Computed values

Calculations on Pt substituting for Ni in MgNi2P2 (space group I4/mmm) (1 in 10) with DFT-LDA (remark: doubtful: it includes the strain energy of another functional's geometry) yield a ΔE_sub of 0.54 eV.

With MACE-MPA-0 (machine-learned potential), we obtain for rhombohedral Hf2RhAl3 (space group R-3m) an E_f of -0.69 eV atom⁻¹.

Calculations on a (110)-oriented tetragonal ScZrRuCo surface (space group P4mm) (film 9.0 angstroms in thickness) with GGA-PBEsol yield a net spin moment of 0.00 μ_B/atom.

Calculations on a Sn_Zn center in zinc-blende ZnS (space group F-43m) (substituted fraction x = 1/16) with r2SCAN+rVV10 yield a calculated largest energy gap near the Fermi level of 1.458 eV and a calculated HOMO-LUMO gap of 1.458 eV. In experiments on undoped ZnS (β, zincblende, F-43m), the band gap is 3.84 eV.

Calculations on a neutral Ag_Li center in monoclinic LiAgBi2Se4 (space group P2/m) (32-atom supercell, elemental reference states) with rMS-RPBEl (remark: doubtful: it includes the strain energy of another functional's geometry) yield an E_form of 2.01 eV.

With PBEsol+SOC, we obtain for a sheet of CoFCl (space group P21/m) (1 layer) a net spin moment of 1.00 μ_B/atom.

Calculations on a (11-20)-oriented hexagonal Nb4InB2P surface (space group P-6m2) (film 8.2 angstroms in thickness) with GGA-PBEsol yield a mean density of states in a window of roughly ±0.2 eV centred on EF of 0.512 states/eV per atom.

With GGA-PBEsol, we obtain for a (100)-oriented tetragonal Cs2RhF4Cl2 surface (space group I4/mmm) (film 10.4 angstroms in thickness) a calculated energy gap of 0.00 eV.

With HSE, we obtain for Er substituting for Sn in Ti2Sn (space group P63/mmc, hexagonal) (16.7% Er) a spin polarisation near the Fermi level of -1.29 %, a total spin moment ms of the cell of 1.903 Bohr magnetons and a highest spin magnetic moment among all atomic sites of 3.175 Bohr magnetons.

Calculations on a (100)-oriented tetragonal BaAgCuSb2 surface (space group P4/nmm) (film 9.4 angstroms in thickness) with HSE yield a calculated energy gap of 0.00 eV.

With HSE06+D3, we obtain for rhombohedral VSe2 (space group R3m) a highest spin magnetic moment among all atomic sites of 1.246 Bohr magnetons.

Calculations on a (100)-oriented tetragonal NaMg2AlS4 surface (space group I-42m) (film 15.0 angstroms in thickness) with GGA-PBEsol yield an ionization potential (IP) of 6.15 eV.

Calculations on hexagonal SrPtZn (space group P-6m2) with DFT-LDA yield a mean density of states in a window of roughly ±0.2 eV centred on EF of 0.362 states/eV per atom and an avg. Fermi velocity vF of 7.025 10⁵ m/s.

With GGA-PBEsol, we obtain for ZrFeOs2B2 (space group Cmmm) an E_f of -0.42 eV atom⁻¹.

With HISS, we obtain for a (110)-oriented tetragonal Ag5Cu surface (space group P4/mmm) (film 4.0 angstroms in thickness) (remark: doubtful: it includes the strain energy of another functional's geometry) a surface energy per unit area of 0.94 J/m2.

With r²SCAN, we obtain for Rh substituting for Ir in Ir4InSe8 (space group I-4m2) (1 in 8) a cell parameter a of 7.518 Å, a lattice constant c of 10.61 Å, an average bond length at the dopant site (6 nearest neighbors) of 2.514 Å and a relative change in volume per atom of -0.197 %.

Calculations on a (110)-oriented tetragonal CdHgS2 surface (space group I-42d) (film 4.1 angstroms in thickness) with r2SCAN+SOC (remark: doubtful: it includes the strain energy of another functional's geometry) yield a surface energy per unit area of 0.29 J/m2.

With r2SCAN+SOC, we obtain for orthorhombic HfTi2N2 (space group Immm) (remark: doubtful: it includes the strain energy of another functional's geometry) an E_f of -1.68 eV atom⁻¹.

Calculations on monoclinic MgMoO4 (space group C2/c) with DFT-LDA (remark: doubtful: it includes the strain energy of another functional's geometry) yield an E_f of -2.62 eV atom⁻¹. When MgMoO4 (monoclinic, C2/m) is measured, the formation enthalpy is -1400.4 kJ/mol (298 K).

Calculations on a thin (100)-oriented layer of Cd3Zn2S5 (thickness ≈ 8 Å, indexed as {110} in the underlying cubic cell, Se substituted for the outermost S) with sX-LDA yield an electron affinity of 4.10 eV.

Calculations on trigonal PbAl2ZrO6 (space group P-3m1) with vdW-DF3-opt2 yield a calculated energy gap of 0.89 eV.

With DFT-LDA, we obtain for a Pt_Ag center (next to 12 Ag) in cubic AuAg7 (space group Fm-3m) (substituted fraction x = 1/28) (remark: doubtful: it includes the strain energy of another functional's geometry) a ΔE_sub of -0.03 eV.

Calculations on monoclinic Cd2ZnS2Te (space group Cm) with GGA-PBEsol (remark: without LO-TO splitting) yield an ω_max(Γ) of 303 cm⁻¹.

Calculations on monoclinic CdClI (space group P2_1/m) with HSE06+D3 yield a calculated direct band gap of 3.533 eV.

Calculations on a C_N center (site 4 of 4) in monoclinic Y6ScInN8 (space group P2/m) (with 6.25% carbon) with r²SCAN (remark: doubtful: the moment doesn't fit the electron count, so bands are partly filled on this k-mesh) yield a total spin moment ms of the cell of 0.863 Bohr magnetons and a highest spin magnetic moment among all atomic sites of 0.262 Bohr magnetons.

Calculations on tetragonal Ti3NbFe2 (space group P4/mmm) with MGGAC yield a mean density of states in a window of roughly ±0.2 eV centred on EF of 0.488 states/eV per atom.

Calculations on Al substituting for Fe in Fe2Pd5 (space group P-1) (1 in 8) with TASK yield a mean density of states in a window of roughly ±0.4 eV centred on EF of 0.571 states/eV per atom, a spin polarisation near the Fermi level of -55.74 %, a total spin moment ms of the cell of 28.97 Bohr magnetons and a highest spin magnetic moment among all atomic sites of 3.592 Bohr magnetons.

With GGA-PBEsol, we obtain for orthorhombic TaNb7P8 (space group Cmm2) a mean density of states in a window of roughly ±0.4 eV centred on EF of 0.253 states/eV per atom.

With PET-OMat-S (machine-learned potential), we obtain for Mo2MnV2Co (space group C2/m) a transverse wave speed cT in a polycrystalline solid of 2.795 km/s and a Debye temperature derived from elastic moduli of 396.5 K.

With LAK, we obtain for a sheet of BiSbSe2Te (space group P21/m) (2 layers) an ionization potential (IP) of 5.53 eV.

With r²SCAN, we obtain for a neutral Ti interstitial in HfTiSi (space group Pnma) (24-atom cell, from the pure elements) an E_form of 4.68 eV.

With r²SCAN, we obtain for an Al_Ga center (site 4 of 4) in rhombohedral Ga6AsSb5 (space group R3) (substituted fraction x = 1/12) a ΔE_sub of -0.04 eV.